| Compound | Symmetry | Case | Method | Theoretical direct gap Eg,dir [eV] |
|---|---|---|---|---|
| Mg₂AsI | #160 | -1.5% biaxial strain in the (0001) plane | HSE06@PBE | 1.542 |